formula	case	functional	remark	result
the aqueous equilibrium [AlF(H2O)5]²⁺ + F⁻ ⇌ [AlF2(H2O)4]⁺ + H2O	-	ωB97M-V/C-PCM//B3LYP-D4 with no outer waters	the same calculation in ωB97M-V/SMD missed its lab check	binding constant expressed as log10 K at 25 °C 29.0
Ru (0001), bare	RuO4 adsorbed on a full inhibitor layer of benzotriazole (bound by benzotriazole → C6H5N3*; 1.9 per nm²), 1.57 nm² cell	transition-state theory on optB88-vdW//r2SCAN+rVV10	not checked against measurements; with estimated vibrations	Arrhenius activation energy for molecular desorption (250 °C) 3.65 eV; base-10 logarithm of the rate constant for desorption of the intact molecule in s⁻¹ at 150 °C -25.8; base-10 logarithm of the rate constant for desorption of the intact molecule in s⁻¹ at 250 °C -17.5; base-10 logarithm of the rate constant for desorption of the intact molecule in s⁻¹ at 350 °C -11.8